{"compound": "NbSiBi", "space_group": "P4/nmm", "method": "PBEsol", "bulk elastic modulus [GPa]": 126}
{"compound": "MnFe2Co3", "space_group": "P4/mmm", "method": "HSE03", "calculated band gap [eV]": 0.00}
{"compound": "CsGaTe2", "space_group": "C2", "method": "HSE06", "calculated minimum direct band gap [eV]": 2.480}
{"compound": "Mg3Cd2O5", "space_group": "R-3m", "system": "on the lattice of Mg3Zn2O5", "method": "r2SCAN", "average nearest-neighbor distance [Å]": 2.073, "average Cd-site bond length (6 nearest neighbors) [Å]": 2.245}
{"compound": "HfTiNbSn", "space_group": "P4mm", "method": "PET-OMat-S (machine-learned potential)", "bulk elastic modulus [GPa]": 118}
{"compound": "Mg₄GeSe₅", "space_group": "I4/m", "method": "r2SCAN", "unit-cell edge length a [Å]": 8.722, "unit-cell edge length c [Å]": 5.508, "volumetric mass density [g/cm^3]": 4.476, "average nearest-neighbor distance [Å]": 2.731, "shortest Se–neighbor distance in the first coordination shell [Å]": 2.725, "maximum distance from Se to its first-shell neighbors [Å]": 2.806}
{"compound": "Cd₆ZnSe₇", "space_group": "R3m", "method": "PET-OMat-S (machine-learned potential)", "remark": "without LO-TO splitting", "highest phonon wavenumber at q = 0 (without LO–TO splitting) [cm-1]": 208}
{"compound": "niobium gallium carbide", "space_group": "R3m", "method": "vdW-DF3-opt2", "electronic DOS in a window of about ±0.2 eV centered on the Fermi energy [states/eV per atom]": 0.400, "avg. Fermi velocity vF [10⁵ m/s]": 4.680}